With HSE06 on r2SCAN+rVV10 geometries, we obtain for a free-standing (112) film of 6 cation layers cut from anatase (I41/amd) TiO2 (with 4 H2O taken up on each face per 29 Å² cell) (remark: not checked against measurements; some molecules are loosely bound and turn easily; sensitive to the arrangement of H) an absolute vacuum-level difference between the two surfaces of 0.00 eV and an ionization energy shift with respect to the bare film (referenced to the bulk band edge, average of both faces) of -0.88 eV.
With r²SCAN, we obtain for antimony in an interstitial position in beta-silicon nitride (ground-state configuration along the migration path) (remark: not checked against measurements) a P_min (q = +1, EF at VBM), lowest principal value of the elastic dipole tensor Pij (P > 0 for expansion) of 1.8 eV, an intermediate principal value of the elastic dipole tensor (positive = expansive) for charge state +1, Fermi level at the VBM of 17.5 eV and a P_max(q = +1, EF = E_VBM), largest eigenvalue of the elastic dipole tensor (positive = expansion) of 17.5 eV.
With PBEsol (partly with r2SCAN force constants) + T-matrix and Boltzmann transport, we obtain for substitutional hafnium in diamond (carbon) (charge state 0, 1×10²⁰ defects per cm³) (remark: the same calculation in r2SCAN missed its lab check; from a small supercell, whose images affect the defect strongly) a mean phonon-defect scattering rate τ⁻¹ at 4 THz from the force-constant perturbation VK alone of 0.47 ns⁻¹, a mean phonon-defect scattering rate τ⁻¹ at 6 THz from the force-constant perturbation VK alone of 2.5 ns⁻¹, a mean phonon-defect scattering rate τ⁻¹ at 8 THz from the force-constant perturbation VK alone of 8.7 ns⁻¹, a mean phonon-defect scattering rate τ⁻¹ at 12 THz from the force-constant perturbation VK alone of 130 ns⁻¹, a mean phonon-defect scattering rate τ⁻¹ at 16 THz from the force-constant perturbation VK alone of 190 ns⁻¹ and a mean phonon-defect scattering rate τ⁻¹ at 24 THz from the force-constant perturbation VK alone of 130 ns⁻¹.
With r2SCAN+rVV10, we obtain for MoCl5 on Si0.5Ge0.5(100)-(2×1):Cl, one Cl on every dimer atom (molecularly adsorbed at 0.82 per nm²) (remark: not checked against measurements; one random arrangement of the alloy) an E_ads (negative for stable adsorption) of -0.41 eV.
With ωB97M-V//ωB97X-D3(BJ), we obtain for gaseous Ni(MeCp)2 (name: bis(methylcyclopentadienyl)nickel) a Ni(3d) character of the attached electron's orbital at the anion's equilibrium geometry of 69 %, a C(2p) character of the attached electron's orbital at the anion's equilibrium geometry of 22 %, a Ni(4s) character of the attached electron's orbital at the anion's equilibrium geometry of 8 % and an RMS radius of the excess-electron orbital in the relaxed anion of 1.6 Å.
With optB88-vdW//rev-vdW-DF2, we obtain for C–O bond scission of adsorbed CO to C* and O* on Rh(211) (remark: not checked against measurements) a reaction energy E_rxn, non-interacting separate adsorbates of 0.59 eV.
Calculations on the aqueous cleavage of the Si-O bond of SiF3-OAs(OH)2 (a cluster model of arsenic-doped oxide) by acid hydrolysis with H3O⁺ (associative pathway, 3 additional explicit waters, etchant concentration 1 mol/L) with PBE0-D3(BJ)/SMD//B3LYP-D4 (remark: this method missed its lab check; probably too high, as the hydronium must stay beside the bond) yield a G(TS4) − G(separated reactants) for Si-O cleavage at 25 °C of 52.7 kJ mol⁻¹ and a ΔG of the product complex vs. separated reactants (25 °C) of 31.4 kJ mol⁻¹.
With HSE06 on r2SCAN geometries, we obtain for a Ga atom (neighbours O at 1.77, 1.84 and 1.88 Å; H at 1.65 Å; nearest metal Zn at 2.66 Å; 1.65 Å from the defect) at an O vacancy holding two H (charge 0; as two H on metals; the missing O was bonded to 2 Ga and 2 Zn; nearest metals Ga at 1.9 Å, Zn at 2.3 Å, Zn at 2.7 Å, Zn at 3.0 Å and Ga at 3.0 Å) in amorphous oxide of Ga and Zn in the atomic ratio 1:1 (remark: such values missed their lab check; a learned potential made the glass; the sign means little, as η is near 1) a ⁷¹Ga quadrupolar coupling constant C_Q of -20.9 MHz and an EFG tensor asymmetry of 0.89.